{"formula": "tetragonal Se1 Te3 Zn4", "sg": "P-4m2, No. 115", "xc": "GW (G₀W₀@PBE)", "computed E_g (direct) [eV]": 1.987}
{"formula": "cubic Si1 Sn7", "sg": "P-43m, No. 215", "xc": "HSE03", "computed band gap [eV]": 0.00}
{"formula": "Ta2O5", "sg": "Cmmm", "case": "-3% uniaxial strain along [100]", "xc": "r2SCAN", "remark": "doubtful", "CBM effective mass [m_e]": 0.60}
{"formula": "rhombohedral O3 Sc2", "sg": "R-3c, No. 167", "xc": "PBEsol", "remark": "doubtful", "harmonic average of the effective mass of holes over crystal directions [m_e]": 1.504}
{"formula": "La2Ni2Ga3Al", "sg": "Amm2", "case": "+3% biaxial strain in the (010) plane", "xc": "r2SCAN+rVV10", "electronic DOS in a window of about ±0.2 eV centered on the Fermi energy [states/eV per atom]": 0.656, "strain energy E_s [meV atom⁻¹]": 19.66, "mean biaxial stress (tension positive) [GPa]": 5.106}
{"formula": "MgPbZn2Te4", "sg": "P-4m2", "xc": "r2SCAN", "CBM effective mass [m_e]": 0.26}
{"formula": "rhombohedral Hf1 N7 Nb6", "sg": "R-3m, No. 166", "xc": "PBE", "computed band gap [eV]": 0.00}
{"formula": "tetragonal Hf1 N2 Ru1", "sg": "P4/mmm, No. 123", "xc": "PBEsol", "net spin moment [μB/atom]": 0.10}